Computed values

| crystal | space group | method | density of states N(E) averaged over approximately EF ± 0.4 eV [states/eV per atom] | spin polarisation in the vicinity of the Fermi level [%] | largest local magnetic moment (spin contribution) [μB] |
|---|---|---|---|---|---|
| Co6Fe3Al2In | Immm | GAM | 0.568 | -33.88 | 2.921 |